r²SCAN predicts that niobium trialuminide [I4/mmm] (D0_22, uniaxial-stress compression along [100], lateral stresses relaxed to zero) (remark: past the first instability in r2SCAN) has a distance between the Nb-Al neighbours that the load stretches most (at 12% compressive strain) of 3.010 Å, a distance between the Nb-Al neighbours that the load stretches most (at 13% compressive strain) of 3.028 Å and a distance between the Nb-Al neighbours that the load stretches most (at 14% compressive strain) of 3.052 Å.